Simulation summary

B2 Mo₀.₅W₀.₅ (No. 221)
functional: RPBE
remark: doubtful: it includes the strain energy of another functional's geometry
energy of mixing from Mo and W in the Im-3m structure: 5.899 meV/atom